Calculated properties

Crystal  Symmetry  Case  Theory  Remark  Result
initial complex formed between RhCl3 and H2O2 in the gas phase before protolytic cleavage to Rh(OOH)Cl2 and HCl  -  singlet  PW6B95-D3(BJ)//ωB97X-D3(BJ)  not checked against measurements; a ground state's spin is unsure  enthalpy relative to the separated reactants at 298 K -91.5 kJ/mol
fluorinated monoclinic HfO2(001), with 7.6 bridging F per nm²  -  C atom (bonded to H and 2 C) of intact adsorbed hexafluoroacetylacetone (enol), coverage 0.95 per nm²  PBEsol ΔSCF on r2SCAN+rVV10 geometries  its lab check passed, but had no case like this; one of several forms of this termination; the surface is metastable, as it has a lower form; at best metastable, as a reacted form is lower  C 1s core ionization energy (relative to the vacuum level of the surface with no adsorbate, calibrated using one experimental peak) 290.07 eV
gas-phase silylation Co(tmeda)Cl2 + SiH2Cl2 → Co(SiHCl2)(tmeda)Cl + HCl  -  tmeda: tetramethylethylenediamine  PW6B95-D3(BJ)//ωB97X-D3(BJ)  not checked against measurements  enthalpy of activation at 298 K relative to the separated reactants on the quartet path 131.3 kJ/mol
ScAl intermetallic  Pm-3m  gold diffusion via vacancies, on Al's site, paired with a vacancy of Al, rich limits set by the pure elements or spontaneous vacancies, ignoring other compounds  RPBE on r2SCAN geometries  the same calculation in r2SCAN missed its lab check; the whole cell distorts, so it may depend on the cell's size; an upper bound; diffusion in real samples may be far faster  Q with thermal equilibrium vacancies (Sc-rich limit) 2.65 eV; Q with thermal equilibrium vacancies (Al-rich limit) 3.51 eV
hydroxylated monoclinic ZrO2(-111) with 4.5 bridging OH per nm²  -  ordered monolayer of the silanetriol C18H40O3Si (O-H* + R-Si(OH)3 → O-Si(OH)2R* + H2O, R = octadecyl), 4.51 molecules per nm², 2 per cell  rev-vdW-DF2  this kind of calculation missed its lab check; such changes were mostly too negative; the silanes aren't cross-linked; includes a rearrangement of the surface  coating-induced work function change Δφ from the vacuum level shift under flat-band conditions 0.72 eV
amorphous In-Ga-Zn oxide (In:Ga:Zn = 1:1:2)  -  Ga atom (bonded to 4 O; 3.97 Å from the defect) at an O vacancy (charge 0; the missing O was bonded to 1 Ga and 3 Zn; nearest metals Ga at 1.4 Å, Zn at 1.7 Å, Zn at 1.7 Å, Zn at 2.3 Å and Zn at 3.3 Å)  DFT-r2SCAN  not checked against measurements; a learned potential made the glass; with the core hole its sign may differ  Ga 1s binding energy shift in the initial-state approximation, relative to the Ga mean in the pristine film -0.05 eV; initial-state Ga 1s core-level shift (CLS) from the same atom's binding energy in the pristine structure 0.13 eV
oxidation of the Si-H bond of SiH2(SiH3)-H by H2O2 in NH3-containing aqueous solution, SiH2(SiH3)-H modelling Si  -  3 further explicit waters, etchant at 1 mol/L, its parts already together, multistep oxidation  ωB97M-V/SMD//B3LYP-D4  this method missed its lab check  activation free energy at 25 °C (largest rise from the reactants or any earlier minimum) 112.7 kJ/mol; log10 of the reaction rate per bond in 1/s from the Eyring equation at 25 °C with the preassociated etchant complex at 1 M -7.0
amorphous phase of In-Ga-Zn-O with 3:2:1 cation stoichiometry  -  In atom (bonded to 6 O; 3.37 Å from the defect) at an O vacancy with one H 2.0 Å away (charge -1; as H on metal; the missing O was bonded to 3 In and 1 Ga; the metals nearest to the vacant site are Ga at 1.8 Å, In at 1.8 Å, In at 2.2 Å, In at 2.4 Å and Ga at 3.8 Å)  DFT-r2SCAN  not checked against measurements; a learned potential made the glass; it may ionize in a larger cell; metals trap two of the electrons, and in HSE06 such forms are almost never as stable as charge +1; without the cell's charged background, about 0.2 eV higher per unit of positive charge; with the core hole its sign may differ  In 1s binding energy shift in the initial-state approximation, relative to the In mean in the pristine film 0.23 eV; initial-state In 1s core-level shift (CLS) from the same atom's binding energy in the pristine structure -0.15 eV
NH3-assisted Ge-Si hydrolysis step in aqueous etching of SiGe (modeled by the Ge(OH)3-SiH3 cluster)  -  3 further explicit waters, etchant at 1 mol/L, associative path  ωB97M-V/SMD//B3LYP-D4  this method missed its lab check; ωB97M-V's barriers for Ge and SiGe are far above those from measured etch rates  activation free energy at 25 °C (largest rise from the reactants or any earlier minimum) 120.8 kJ/mol; log10 k (Eyring, per bond, k in s⁻¹, 25 °C, 1 M etchant) -8.4; Eyring log(k2/M⁻¹ s⁻¹) per bond at 25 °C and infinite dilution -8.4
4H-SiC  -  C_i–P_C pair, on the quasi-cubic site of C, net spin 1 μB at charge +2 and 0 μB at charge +1, in a metastable form at charge +1  DFT-HSE06  the pair isn't bound at some charges; such values missed their lab check  reorganization energy in charge state +2, from the optimized geometry of charge state +1 0.61 eV; Huang–Rhys factor S for relaxation in charge state +2 from the geometry of charge state +1 13; effective phonon frequency ħΩ for charge state +2 in the +2/+1 configuration coordinate diagram 41 meV; reorganization energy in charge state +1, from the optimized geometry of charge state +2 0.47 eV; Huang–Rhys factor S for relaxation in charge state +1 from the geometry of charge state +2 9.4; effective phonon frequency ħΩ for charge state +1 in the +2/+1 configuration coordinate diagram 44 meV
wurtzite GaN with Mg on 8.33% of the cation sites and Ge on 8.33% of the cation sites  -  stress-free, one quasi-random Ga40Mg4Ge4N48 cell, uniform polarization reversal through the layered hexagonal structure  HSE06 on r2SCAN+rVV10 geometries  -  calculated band gap (at the transition state) 2.48 eV
amorphous SiO2 slab bearing 4.1 OH per square nanometer of surface  -  gain peak (mostly the N-C stretch of CH3 bonded to N; the higher in wavenumber of 2 such) in the infrared difference spectrum (after less before, reacting groups only, field normal to the surface, 20 cm-1 line width) of the step O-H* + Hf(NEtMe)4 → O-Hf(NEtMe)3* + HNEtMe, 1.5 nm² cell  r2SCAN+rVV10  such values missed their lab check in r2SCAN+rVV10; one small patch, and a learned potential made the glass; the product may have lower forms  harmonic vibrational frequency 1177 cm^-1
niobium nitride (NbN)  P-6m2  point defect C_i, C takes a site of N and pushes that atom out, under 1 bar each of CH4 and H2, if no compound forms  PBEsol on rescaled r2SCAN geometries  not checked against measurements  log10 of the equilibrium concentration of dissolved C in atoms per host atom at 100 °C -75.6; log10 of the equilibrium concentration of dissolved C in atoms per host atom at 400 °C -39.5; log10 of the equilibrium concentration of dissolved C in atoms per host atom at 800 °C -22.5
amorphous Ga-Zn-O with Ga:Zn = 1:1  -  O atom (bonded to 1 Ga and 2 Zn; 2.87 Å from the defect) at an O vacancy holding one H (charge -1; as H on metal; the missing O was bonded to 1 Ga and 3 Zn; nearest metals Ga at 1.8 Å, Zn at 2.6 Å, Zn at 2.6 Å, Zn at 2.7 Å and Ga at 2.8 Å)  LAK on r2SCAN geometries  such values missed their lab check; a learned potential made the glass; metals trap two of the electrons; includes a lasting rearrangement of the glass  oxygen-17 quadrupolar coupling C_Q 4.97 MHz
OH⁻-induced splitting of Si(OH)F2-OSiH3 (SiO2 model cluster) at its Si–O bond under aqueous conditions  -  4 further explicit waters, etchant at 1 mol/L, associative path  r2SCAN-D4/SMD//B3LYP-D4  this method missed its lab check; in ωB97M-V/SMD it lies below a neighboring minimum, so is no barrier from that side  Gibbs free energy of TS2 (2 H transfers) relative to the separated reactants at 25 °C -4.2 kJ/mol
In2O3 in the amorphous phase  -  O atom (bonded to 3 In at 2.05 to 2.09 Å), defect-free, quenched sample 6  r2SCAN with semicore states  such values missed their lab check; a learned potential made the glass  oxygen-17 quadrupolar coupling C_Q 4.57 MHz
clean W(110)  -  surface W atom (bonded to 10 W, and to O and C of the adsorbate; 0.1 Å above the adsorbate-free surface's top heavy atom; one of 2 alike) beside intact adsorbed RuCpEt(CO)2, coverage 0.88 per nm²  RPBE ΔSCF on r2SCAN+rVV10 geometries  its lab check passed, but had no case like this  W 4f7/2 core-level binding energy relative to EF (calibrated against one experimental peak) 31.31 eV; XPS chemical shift of W 4f7/2 from the substrate component -0.08 eV
Si-site Al complexed with H in the vicinity of the Si(001)–SiO2 interface  -  3.6 Å into the Si from interface 1  TASK  one site in one model; one charge is only metastable; the passivant doesn't stay bonded at the defect; the same calculation in HSE06 missed its lab check  0/-2 CTL with respect to the VBM of Si 1.40 eV
C  Fd-3m  cleavage fracture on (311) planes, cut between atomic planes 0.80 Å apart  DFT-r2SCAN  -  decohesion energy without relaxation at a separation of 1.05 Å beyond the equilibrium interplanar spacing 13.696 J/m²; decohesion energy without relaxation at a separation of 1.4 Å beyond the equilibrium interplanar spacing 15.329 J/m²; decohesion energy without relaxation at a separation of 1.9 Å beyond the equilibrium interplanar spacing 15.689 J/m²; decohesion energy without relaxation at a separation of 2.6 Å beyond the equilibrium interplanar spacing 15.659 J/m²; decohesion energy without relaxation at a separation of 3.6 Å beyond the equilibrium interplanar spacing 15.688 J/m²; unrelaxed W_sep at large separation 15.690 J/m²
conversion of adsorbed Ru(acac)3 into adsorbed Ru(acac)2 plus adsorbed acac on Ru(10-15) covered beforehand with 5.9 NH per nm²  -  1.69 nm² cell, acac: acetylacetonate  rev-vdW-DF2  this method missed its lab check on clean surfaces' barriers; the layer rearranges into a higher form than its reference, and a lower one may exist; the search may have missed a lower arrangement of the layer  reaction barrier measured from the adsorbed reactant 0.34 eV; ETS relative to the gas-phase reactant -2.18 eV
amorphous In-Ga-Zn oxide (In:Ga:Zn = 1:3:6)  -  O atom (bonded to 2 Ga and 1 Zn; to 1 In, 2 Ga and 1 Zn without the defect; 1.61 Å from the defect) at interstitial H (charge +1; as a hydroxyl; nearest metals Zn at 2.4 Å, Zn at 2.4 Å, Zn at 2.5 Å, Ga at 2.6 Å and Zn at 2.6 Å)  LAK on r2SCAN geometries  such values missed their lab check; a learned potential made the glass  oxygen-17 quadrupolar coupling C_Q 4.28 MHz
nickel silicide (NiSi2)  Fm-3m  sodium diffusion via vacancies, on Si's site, paired with a vacancy of Si  PBEsol on r2SCAN geometries  not checked against measurements  vacancy–solute binding energy, positive for attraction 0.07 eV
the reaction Ru(acac)2(CO)2* → Ru(acac)2(CO)* + CO* on Al-terminated RuAl(100) precovered with 2.5 CH3 per nm²  -  1.61 nm² cell, acac: acetylacetonate  harmonic transition-state theory on rev-vdW-DF2  this method missed its lab check on clean surfaces' barriers; any barrier to entering the layer is left out; may be too fast, as any rise to the separated fragments isn't counted  log10 of the probability of reaction per impinging gas molecule at 300 °C, provided the layer does not block it 0.0
near-interfacial O_i defect in an a-ZrO2/a-Al2O3 stack  -  0.2 Å into the amorphous Al2O3 from interface 2, bonded to 1 Al + 1 O + 2 Zr at charge 0, bonded to 1 Al + 2 Zr at charge -2  DFT-HSE06  one site in one model; this method missed its lab check  a_iso (17O, atom with the most spin, q = -1) -76.7 MHz
amorphous Ga-Zn oxide (Ga:Zn = 1:5)  -  O atom (of a hydroxyl; neighbours Ga at 1.90 Å (which has 4 O), Zn at 2.19 Å (4 O), Zn at 2.41 Å (4 O); H at 0.991 Å; 0.99 Å from the defect) at interstitial H (charge +1; as a hydroxyl; nearest metals Zn at 2.4 Å, Ga at 2.5 Å, Zn at 2.6 Å, Zn at 2.6 Å and Zn at 2.8 Å), 1 eV broadening, energy scale calibrated to ZnO's measured peak  r2SCAN with half a core hole  such values missed their lab check; a learned potential made the glass; includes a lasting rearrangement of the glass  O K-edge absorption onset at a cross section of 0.25 Mb 533.60 eV; O K-edge XAS centroid (528–548 eV) 539.96 eV; E_peak (O K-edge XAS, peak 1 of 3) 537.6 eV; O K-edge XAS peak position (peak 2 of 3) 540.9 eV; energy of the 3rd of 3 peaks in the O K-edge XAS spectrum 545.7 eV
Al(CH3)2Cl adsorbed on Al-terminated Al3Ta(110) precovered with 7.2 Br per nm²  -  1.4 nm² cell  optB88-vdW//rev-vdW-DF2  the same calculation in rev-vdW-DF2 missed its lab check on clean surfaces; the surface itself rearranges; the layer rearranges into a lower form than its reference; may include a further rebuilding of the surface; it binds differently on the clean surface  adsorption energy penalty vs. the clean surface (positive = weaker binding) 0.80 eV
hexagonal La2O3  P-3m1  Ge_La–Ge_La pair, charge +1, spin 1/2, about C1 symmetry, nucleus: O with 1 Ge at 1.87 Å and 5 La at 2.76 to 3.03 Å, 1.87 Å from the atom with the most spin  DFT-HSE06  this charge is never the stable one  isotropic ¹⁷O HFCC -48.7 MHz; ¹⁷O anisotropic hfi parameter (A∥ − a)/2 -22.2 MHz; e²qQ/h for ¹⁷O -4.59 MHz; asymmetry parameter η 0.01; ∫(ρ↑ − ρ↓) dV over the atom's Voronoi cell 0.136 electrons; s-projected spin magnetization within the atom's PAW sphere 0.006 electrons
extra Y atom in PSG with P:Si = 1:8  -  charge +1, mean over cells  DFT-r2SCAN  not checked against measurements; the glass is a bond-switching model; a lower path may be missing; charge or spin leaves the guest in some cells  Em for migration 10 Å away from the lowest-energy site 4.82 eV
Sn-doped polar orthorhombic ZrO2 (Pca2₁) with Sn on 6.25% of cation sites  -  (111) film at 0% biaxial strain, one quasi-random Zr30Sn2O64 cell  DFT-r2SCAN  not checked against measurements  average low-frequency dielectric constant at constant strain 25.8; out-of-plane static relative permittivity of the film, strain-clamped 25.2; direction-averaged optical permittivity 5.00; εa at fixed strain (static, long axis) 21.1; ε22(0), electronic plus ionic, at fixed strain 27.5; static relative permittivity εr along the polar c-axis at constant strain 28.9
gas-phase dissociative ionization e⁻ + LaEt2(NH2) → LaEt2 + NH2⁺ + 2 e⁻  -  -  B2GP-PLYP-D3(BJ)//ωB97X-D3(BJ)  not checked against measurements  minimum energy thermochemically required for the reaction at 0 K 15.14 eV
monolayer Ga2SSe2 in the α-In2Se3 structure with atomic sequence S–Ga–Se–Ga–Se from bottom to top  -  the polar form is the one with its fourfold metal below, uniform polarization reversal at fixed lattice, starting with the fourfold metal below and sixfold above, s is the path length over all atoms  r2SCAN+rVV10  not checked against measurements  voltage of the top-side vacuum with respect to the bottom-side vacuum at a path length s of 4.3 Å 1.59 V
H interstitial in amorphous In-Zn-O (In:Zn = 1:2)  -  156-atom sample no. 4, Fermi level at the conduction band minimum, against ½H2  DFT-HSE06  a learned potential made the glass; the activation energy is too high, to judge by measurements  ΔEf(min) + ΔEm(long-range) for charge state +1 -0.05 eV